First-principles data

| formula | case | functional | remark | result |
|---|---|---|---|---|
| bare (100)-oriented silicon surface with asymmetric dimers in a primitive (2×2) pattern | surface Si atom (bonded to 3 Si, and to C of the adsorbate; 0.4 Å below the adsorbate-free surface's top heavy atom) beside intact adsorbed hexafluoroacetylacetone (enol), adsorption density 0.85 nm⁻² | r2SCAN ΔSCF on r2SCAN+rVV10 geometries | its lab check passed, but had no case like this | core-level Si 2p3/2 binding energy (from the vacuum level of the adsorbate-free surface, calibrated to one measured line) 104.57 eV; core-level Si 2p3/2 binding-energy shift (relative to the substrate's own line) 0.33 eV; initial-state part of the Si 2p3/2 shift (relative to the substrate's own line) 0.15 eV; final-state (screening) part of the Si 2p3/2 shift (relative to the substrate's own line) 0.18 eV |
| clean (001) face of TiSi2 in the C54 structure | surface Si atom (bonded to Si and 4 Ti, and to P of the adsorbate; 0.1 Å above the adsorbate-free surface's top heavy atom) beside reacted PH3 (split into PH2 (on Si and Ti) and H (on Si and Ti)), adsorption density 0.64 nm⁻² | RPBE ΔSCF on r2SCAN+rVV10 geometries | its lab check passed, but had no case like this; the thin slab distorts; the surface is metastable, as it has a lower form; other products may be lower | core-level Si 2p3/2 binding energy (from the Fermi level, calibrated to one measured line) 99.46 eV; core-level Si 2p3/2 binding-energy shift (relative to the substrate's own line) 0.38 eV |
| a-SiO2 (4.1 OH/nm²) | Si atom (in Cl3Si; bonded to 3 Cl, and to O of the surface) of the adsorbed product of the step O-H* + Si(nPr)Cl3 → O-SiCl3* + C3H8, adsorption density 0.69 nm⁻² | PBEsol ΔSCF on r2SCAN+rVV10 geometries | its lab check passed, but had no case like this; one small patch, and a learned potential made the glass; the surface is metastable, as it has a lower form; the product may have lower forms | core-level Si 2p3/2 binding energy (from the vacuum level of the adsorbate-free surface, calibrated to one measured line) 109.33 eV; core-level Si 2p3/2 binding-energy shift (relative to the substrate's own line) 0.74 eV |
| clean CoSi2(111) surface with Si–Co–Si trilayer termination | surface Si atom (bonded to 3 Co and 2 Si, and to O of the adsorbate; level with the adsorbate-free surface's top heavy atom) beside reacted HCOOH (split into OH (on Si) and CHO (on Co and Si)), adsorption density 0.91 nm⁻² | RPBE ΔSCF on r2SCAN+rVV10 geometries | its lab check passed, but had no case like this; other products may be lower | core-level Si 2p3/2 binding energy (from the Fermi level, calibrated to one measured line) 99.76 eV; core-level Si 2p3/2 binding-energy shift (relative to the substrate's own line) 0.26 eV |
| pristine (010) facet of Pnma NiSi (smallest lattice constant b) | surface Si atom (bonded to 4 Ni and Si, and to O of the adsorbate; 0.1 Å above the adsorbate-free surface's top heavy atom) beside intact adsorbed acetone, adsorption density 0.89 nm⁻² | PBEsol ΔSCF on r2SCAN+rVV10 geometries | its lab check passed, but had no case like this; the thin slab distorts; the surface is metastable, as it has a lower form | core-level Si 2p3/2 binding energy (from the Fermi level, calibrated to one measured line) 99.92 eV; core-level Si 2p3/2 binding-energy shift (relative to the substrate's own line) 0.16 eV |
| a-Si3N4 surface at coverages of 4.3 nm⁻² for NH2 and 4.3 nm⁻² for NH | Si atom (in C3H9Si; bonded to 3 C, and to N of the surface) of reacted SiHMe3 (split into C3H9Si (on N) and H (on Si)), adsorption density 0.86 nm⁻² | r2SCAN ΔSCF on r2SCAN+rVV10 geometries | its lab check passed, but had no case like this; one small patch, and a learned potential made the glass; the surface is metastable, as it has a lower form; other products may be lower | core-level Si 2p3/2 binding energy (from the vacuum level of the adsorbate-free surface, calibrated to one measured line) 104.72 eV; core-level Si 2p3/2 binding-energy shift (relative to the substrate's own line) -0.52 eV; initial-state part of the Si 2p3/2 shift (relative to the substrate's own line) -0.96 eV; final-state (screening) part of the Si 2p3/2 shift (relative to the substrate's own line) 0.44 eV |